Calculated properties

With r2SCAN+rVV10 with HSE06 band edges, we obtain for a TiO2(101) [I4_1/amd]/cubic Gd2Sn2O7(110) stack (remark: 4f levels left out) a VBM of the film relative to the substrate of -0.04 eV and a CBM of the film relative to the substrate of -1.00 eV.
Calculations on WSeS on SnS with r2SCAN+rVV10 with HSE06 band edges yield a CBM of the top layer relative to the bottom layer of -0.946 eV.
With r2SCAN+rVV10, we obtain for tetragonal Ba4As2O(001)/monoclinic HfZrO4(001) [ferroelectric hafnia (100)] a work of interfacial separation of 1.00 J/m², a minimum distance across the interface d_min of 2.64 Å and an interfacial dipole shift of -1.57 eV.
With DFT (r2SCAN), we obtain for Au3Ni deposited on amorphous Al2O3 (remark: a learned potential made the glass) a vacuum WF of the gate electrode with the dielectric removed of 5.046 eV and a rigid work of separation of 0.747 J/m².
Calculations on the SnO2(101) (rutile type)–Ni(001) interface with r2SCAN+rVV10 yield an interfacial spacing d of 1.37 Å.
With r2SCAN+rVV10 with HSE06 band edges, we obtain for a trigonal Si3N4(10-10)/cubic AgBr(110) stack a VBM of the film relative to the substrate of -0.99 eV and a CBM of the film relative to the substrate of 3.21 eV.
With r2SCAN+rVV10 with HSE06 band edges, we obtain for P4/mmm FeNi(001) on I-42m Cu2CdGeSe4(001) (remark: this method failed a lab check: a barrier's change between two metals on one substrate) a Φ_Bn of 0.35 eV and a Φ_Bp of 0.47 eV.
Calculations on cubic TbZn(111)/rhombohedral Sb2Te3(0001) with r2SCAN+rVV10 yield a minimum distance across the interface d_min of 2.59 Å and an interfacial dipole shift of -1.97 eV.
Calculations on the CrPt3/GaN(0001) interface with r2SCAN with HSE06 band edges (remark: this method failed its lab check) yield a Φ_Bn of 1.43 eV and a Φ_Bp of 1.72 eV.
With hybrid DFT (HSE06), we obtain for interstitial F at the C49-TiSi2(010)/Si0.5Ge0.5(001) interface (1.62×10¹⁴ per cm²) (remark: another sort of site lies lower; an idealized interface; the same calculation in r2SCAN failed its lab check) an energy of segregation to the interface from within Si0.5Ge0.5 of -1.82 eV, a dopant segregation energy, C49-TiSi2 bulk to interface of -3.62 eV, a difference in impurity formation energy, bulk C49-TiSi2 minus bulk Si0.5Ge0.5 of 1.79 eV and an electron Schottky barrier height shift, doped minus undoped of -0.02 eV.
Calculations on cubic VIr3(111)/hexagonal MoP(0001) with r2SCAN+rVV10 yield a work of interfacial separation of 5.68 J/m², a minimum distance across the interface d_min of 2.50 Å and a ΔΦ (film relative to the substrate) of 1.10 eV.
Calculations on P42/mnm GeO2(100) on I4/mmm Ba2ZrO4(001) with r2SCAN+rVV10 yield a work of interfacial separation of 0.49 J/m², a minimum distance across the interface d_min of 2.95 Å and an interfacial dipole shift of 1.94 eV.